When rhombohedral BaCu3 [R-3m, rhombohedral] (spin-unpolarized) is calculated with r2SCAN, the density is 6.00 g cm⁻³, the atomisation energy per atom is 3.37 eV atom⁻¹ and the density of states at the Fermi level is 0.595 per eV per atom.
We ran r2SCAN on the (011) surface of Mn2RhPt [Pmmm] and found that its surface energy σ is 2.13 J/m^2.
We ran r²SCAN+U on CsFeO2 [Cmce] and found that its energy gain ΔE of the lowest spin order identified, collinear or noncollinear, vs. the candidate's own order is 0.0 meV per magnetic atom, its frozen-geometry noncollinear (NCL) energy gain is 0.0 meV per magnetic atom, its energy lowering from the most stable collinear to a non-collinear spin structure is 0.0 meV per magnetic atom, its noncoplanar energy gain ΔE vs. the lowest collinear or coplanar spin arrangement is 0.0 meV per magnetic atom, its energy of the FM state above the lowest magnetic order (collinear or noncollinear) is 242 meV per magnetic atom and its net magnetization μ₀M with unconstrained spin directions is 0.00 T.
We ran r2SCAN on rhombohedral Ti3Mo4C5 [R-3m, rhombohedral] and found that its density is 7.25 g cm⁻³, its atomisation energy per atom is 6.82 eV atom⁻¹ and its density of states at the Fermi level is 0.333 per eV per atom.
When MgSi2Se5 [Pmma] is calculated with PET-MAD, harmonic, on a structure that the potential relaxed and DFT didn't, the lowest Γ-point optical phonon frequency from a machine-learned potential (negative if imaginary) is 25 cm^-1, the highest Γ-point phonon frequency without LO-TO splitting (machine-learning potential) is 494 cm^-1, the lowest vibrational wavenumber among modes that double the unit cell (machine-learned force field, negative when imaginary) is 12 cm^-1, the frequency of the most unstable phonon mode with a machine-learned interatomic potential (negative, or 0 if all modes are stable) is 0 cm^-1, the maximum phonon frequency (machine-learning potential) is 501 cm^-1 and the first moment of the normalised phonon DOS from a machine-learned potential is 204 cm^-1.
When triclinic InWO [P-1, triclinic] is calculated with r2SCAN, the formation energy per atom is -0.98 eV atom⁻¹.
When monoclinic Na2Sn2Se3 [C2/c, monoclinic] is calculated with rev-vdW-DF2, the formation energy per atom is -0.70 eV atom⁻¹.
When rhombohedral ZrW2B6 [R-3m, rhombohedral] is calculated with PBEsol, the bulk modulus B0 is 302 GPa.